Compound  Symmetry  Functional  Remark  Highest Γ-point phonon frequency [cm^-1]
Br6IrNa2  Fm-3m, no. 225  PBEsol  without LO-TO splitting  241